{"formula": "Ni6GaAl", "sg": "P4/mmm", "case": "+2% biaxial strain in the (001) plane", "xc": "PBEsol", "electronic density of states near the Fermi level (within about 0.2 eV) [states/eV per atom]": 0.942, "spin polarization around the Fermi energy [%]": -40.09, "largest atomic spin magnetic moment [Bohr magnetons]": 0.257, "energy difference ΔE with respect to the unstrained lattice [meV atom⁻¹]": 5.223, "avg. in-plane stress (+ = tension) [GPa]": 3.634}